formula & symmetry & functional & remark & orientationally averaged effective hole mass (harmonic average) [m_e] \\
\hline
Cs4Mg2SnSi & Amm2 & vdW-DF & doubtful: the gap is so narrow that the bands may be inverted & 0.861 \\